DFT results

Calculations on gaseous SnH3(NHtBu)⁻ (doublet, anion of: (tert-butylamido)trihydridotin) with ωB97X-D3(BJ) (remark: the ion is at best metastable) yield a zero-point vibrational energy (ZPVE) of 4.201 eV.